Calculations on an O atom (bonded to 3 Ga and 1 Zn; 3.26 Å from the defect) at an O vacancy (charge 0; the missing O was bonded to 2 In, 1 Ga and 1 Zn; nearest metals In at 2.0 Å, In at 2.1 Å, Ga at 2.4 Å, Zn at 2.4 Å and In at 3.2 Å) in InGaZnO4 in the amorphous phase with LAK on r²SCAN geometries (remark: such values missed their lab check; a learned potential made the glass) yield an oxygen-17 quadrupolar coupling C_Q of 3.38 MHz.